DFT results

- IrSeTe [No. 146], neutral Se vacancy (site 2 of 2), relative to the pure elements, supercell of 24 atoms: vdW-DF-C09 (remark: doubtful: it includes the strain energy of another functional's geometry) formation energy E_f 2.3 eV
- Al6Se5S [Cm], neutral Al vacancy (site 6 of 6), 36-atom cell, from the pure elements: PBE+D3(BJ) formation energy E_f 2.4 eV